DFT results

Ba2RuH4 in I4/mmm, no spin / r²SCAN / heat of formation -0.45 eV atom⁻¹
NbRe₂Si in Fm3̄m / r²SCAN / heat of formation -0.21 eV atom⁻¹
Ni₂RhS₄Tl in Fmm2 / PBEsol / heat of formation -0.31 eV atom⁻¹
GaLi₃ in P6₃/mmc / r²SCAN / heat of formation -0.18 eV atom⁻¹